First-principles data

compound; symmetry; theory; remark; highest Γ-point phonon frequency [cm^-1]
TiSi4C5; I-4m2; PET-MAD-S 1.6+D3(BJ) (machine-learned potential); without LO-TO splitting; 898